Simulation summary

| crystal | system | functional | remark | ΔH(298 K) relative to separated reactants [kJ/mol] |
|---|---|---|---|---|
| the product complex of the gas-phase ligand exchange Rh(C2H5)2Cl + Zn(C2H5)2 → Rh(C2H5)3 + Zn(C2H5)Cl | singlet | r2SCAN-D4//ωB97X-D3(BJ) | not checked against measurements | -150.2 |
| ligand-exchange intermediate for WOF₄(g) + Al(CH₃)₂Cl(g) → WOClF₃(g) + Al(CH₃)₂F(g) | singlet, with both the old and the new bonds | PW6B95-D3(BJ)//ωB97X-D3(BJ) | not checked against measurements | -105.4 |
| the product complex of the gas-phase protolysis NiCp(NO) + HCOOH → Ni(HCOO)(NO) + CpH | singlet | ωB97M-V//ωB97X-D3(BJ) | not checked against measurements; spin-contaminated | 1.5 |
| the reactant complex of the gas-phase ligand exchange Ni(tmeda)Cl2 + AlI3 → Ni(tmeda)ClI + AlClI2 | triplet; tmeda: tetramethylethylenediamine | PW6B95-D3(BJ)//ωB97X-D3(BJ) | not checked against measurements | -123.2 |
| the product complex of the gas-phase ligand exchange GaF3 + GeH4 → GaHF2 + GeH3F | singlet | ωB97M-V//ωB97X-D3(BJ) | not checked against measurements | -80.3 |
| pre-reaction complex of the gas-phase protolysis ZrCl₄ + CH₃C(O)OH → Zr(CH₃C(O)O)Cl₃ + HCl | singlet | ωB97M-V//ωB97X-D3(BJ) | not checked against measurements | -86.3 |
| reactant complex for abstraction by H from Ta(N(CH₃)₂)5 in the gas phase, yielding Ta(CH₃NCH₂)(N(CH₃)₂)4 and H₂ | doublet | ωB97M-V//ωB97X-D3(BJ) | not checked against measurements | -54.8 |
| pre-reaction complex of the gas-phase ligand exchange RuHCl(CO)₃ + SiH₄ → RuH₂(CO)₃ + SiH₃Cl | singlet | ωB97M-V//ωB97X-D3(BJ) | not checked against measurements | -49.1 |